Calculated properties

## strontium indium fluoride (SrInF5) (#2)
DFT-PBEsol results
min. optical phonon freq. at Γ (imag. as negative): -132.4 cm^-1
average high-frequency dielectric constant: 2.334
static refractive index n(0) averaged over directions: 1.528

## V2Pt3Zn (P4/mmm), +1.5% uniaxial strain along [001], other dimensions held
DFT-r2SCAN results
remark: without LO-TO splitting
highest optical phonon frequency at Γ: 299 cm^-1

## lanthanum titanium silicide (LaTiSi) (#129)
PET-OMAD-S (machine-learned potential) results
heat of formation: -0.6 eV/atom

## manganese gallium germanide (MnGaGe) (#129), uniaxial strain ε = -2.4% along [100]
DFT-r2SCAN results
magnetic moment: 1.0 μB per atom
lab value: unstrained MnGaGe (Cu2Sb type, P4/nmm): saturation moment per atom = 0.553 μB

## zinc-blende MgSe (F-43m), +1.5% biaxial strain in the (001) plane
HSE06+BSE results
n at 589 nm including e–h interaction: 2.458
lab value: unstrained MgSe (rock salt, Fm-3m): refractive index = 2.44 (at 589 nm)

## stannite-type Ag2ZnGeS4
DFT-r2SCAN results
min. optical phonon freq. at Γ (imag. as negative): 46.64 cm^-1

## S2 Sb2 Te1 (#8)
PET-OMAD-S+D3(BJ) (machine-learned potential) results
atomic volume: 25 Å³ per atom

## YSbSe (I4/mmm)
DFT-PBEsol results
single-crystal elastic constant C33: 142.8 GPa
single-crystal elastic constant C44: 32.22 GPa
Hill-averaged Poisson ratio: 0.268
polycrystalline P-wave velocity: 4.469 km/s
S-wave velocity of the polycrystalline material: 2.515 km/s
Debye temperature (elastic): 286.6 K

## magnesium aluminate spinel, +2.4% strain along [111], no Poisson relaxation
DFT-r2SCAN results
min. optical phonon freq. at Γ (imag. as negative): 256.8 cm^-1
average high-frequency dielectric constant: 2.920
static refractive index n(0) averaged over directions: 1.709
linear birefringence (e-ray index minus o-ray index): 0.012
lab value: unstrained MgAl2O4 (Fd-3m): electronic permittivity = 3 (from n squared), refractive index = 1.72 (mean index)

## intermetallic TaNi5 (#65), -2.25% biaxial (001) strain at constant perpendicular cell length
DFT-HSE06 results
density of states N(E) averaged over approximately E_F ± 0.2 eV: 0.416 states/eV per atom
strain energy per atom: 19.16 meV/atom
mean in-plane stress (negative in compression): -12.64 GPa

## Ni4 O8 Si1 Sn1 (#216)
rigid-ion Morse (force field) results
atomic volume: 11 Å³ per atom

## ZnCo2In (P4/mmm)
DFT-PBEsol results
min. optical phonon freq. at Γ (imag. as negative): 81.56 cm^-1

## CuNiP (F-43m)
DFT-PBEsol results
compression modulus: 174 GPa

## ordered WS1.5Te0.5 (#156), uniaxial strain ε = -1% along [11-20]
rVV10 results
theoretical lowest direct bandgap: 0.933 eV

## K4H2ClBr (P2/m), -1.5% biaxial strain in the (001) plane
PET-OMat-S (machine-learned potential) results
min. optical phonon freq. at Γ (imag. as negative): 56.06 cm^-1

## cesium magnesium cadmium phosphide (CsMg2Cd2P3) (#166)
SCAN+rVV10 results
atomic volume: 25 Å³ per atom

## C1 Ge1 Sn6 (#156)
GFN1-xTB (tight binding) results
min. optical phonon freq. at Γ (imag. as negative): 18.05 cm^-1

## palladium selenide (Pd4Se) (#114), uniaxial strain ε = +2.4% along [001]
DFT-PBEsol results
density of states N(E) averaged over approximately E_F ± 0.2 eV: 0.455 states/eV per atom
strain energy per atom: 2.191 meV/atom
uniaxial stress (tension positive): 1.788 GPa

## intermetallic V2Pd5Rh (#139)
DFT-PBEsol results
single-crystal elastic constant C13: 176.4 GPa
single-crystal elastic constant C33: 316.6 GPa
single-crystal elastic constant C44: 136.5 GPa
maximum local spin moment: 1.011 Bohr magnetons
Hill-averaged Poisson ratio: 0.301
polycrystalline P-wave velocity: 5.757 km/s

## In5AlP6 (Pmm2)
DFT-PBEsol results
atomic volume: 24 Å³ per atom

## sodium iodide (NaI2) (#12)
DFT-PBEsol results
theoretical bandgap energy: 1.8 eV

## Ga3 Li3 Pd2 Pt1 Zr3 (#44)
DFT-PBEsol results
atomic volume: 15 Å³ per atom

## beta-lead dioxide (#136), uniaxial strain ε = +0.75% along [100]
DFT-HSE06 results
theoretical lowest direct bandgap: 0.506 eV
strain energy per atom: 0.164 meV/atom
uniaxial stress (tension positive): 0.533 GPa

## ordered RhCd0.5Hg1.5 (#65), uniaxial strain ε = +1.5% along [010]
DFT-r2SCAN results
maximum distance from Cd to its first-shell neighbors: 3.032 Å
mean transverse normal strain: -0.523 %